monoclinic BaMoO₆Se in P2₁/c | r2SCAN meta-GGA | electron Fröhlich coupling constant: 6.56 | Fröhlich α (holes): 8.87 | mean LO phonon frequency ωLO: 42 meV
trigonal Mg₂Ag₃SbO₆ in P3₁12 | r2SCAN meta-GGA | electron Fröhlich coupling constant: 0.868 | electron polaron binding energy Ep: 55 meV | electron polaron mass: 0.52 m_e | mean LO phonon frequency ωLO: 64 meV
rhombohedral Ga₂CaSb₂O₇ in R32 | r2SCAN meta-GGA | electron Fröhlich coupling constant: 4.79 | electron polaron binding energy Ep: 191 meV | mean LO phonon frequency ωLO: 36 meV
rhombohedral ZnGeS₃O₁₂ in R3c | r2SCAN meta-GGA | electron Fröhlich coupling constant: 2.41 | electron polaron binding energy Ep: 164 meV | electron polaron mass: 0.76 m_e | mean LO phonon frequency ωLO: 66 meV